First-principles data

formula & symmetry & case & theory & remark & result \\
\hline
amorphous Ga-Zn mixed oxide with a molar Ga-to-Zn ratio of 1:2 & - & Zn atom (bonded to 4 O at 1.92 to 1.98 Å) (the higher in coupling of 2 such), melt-quench model no. 6, without defects & r²SCAN & such values missed their lab check; a learned potential made the glass & ⁶⁷Zn NMR quadrupolar coupling parameter C_Q 18.3 MHz; η_Q 0.29 \\
ZnI* dissociation to Zn* and I* on the Cu(111) surface & - & - & rev-vdW-DF2 & this method puts whole depositions too far uphill; an adsorbate has partly split & ΔE_rxn (species adsorbed separately) -0.09 eV \\
gaseous ZnCl(StBu) & - & name: (tert-butanethiolato)chlorozinc & binary-encounter-Bethe (BEB) theory on G0W0 levels//ωB97X-D3(BJ) & not checked against measurements & ⟨σ_ion v⟩ for Maxwellian electrons at kT_e = 2 eV 5.5e-16 m³/s; ⟨σ_ion v⟩ for Maxwellian electrons at kT_e = 3 eV 4.5e-15 m³/s; ⟨σ_ion v⟩ for Maxwellian electrons at kT_e = 5 eV 2.9e-14 m³/s; ⟨σ_ion v⟩ for Maxwellian electrons at kT_e = 10 eV 1.5e-13 m³/s \\
hexagonal Pd₂Si & P6̄2m & Ca diffusion by exchange with a vacancy, substituting for Pd, as a complex with a vacant Pd site & RPBE on r2SCAN geometries & not checked against measurements; activation energies built on it missed their lab check & migration energy in the (001) plane 1.01 eV; upper bound on the migration barrier for three-dimensional diffusion 2.12 eV; energy of the highest solute–vacancy exchange transition state above the lowest-energy solute–vacancy pair 0.39 eV \\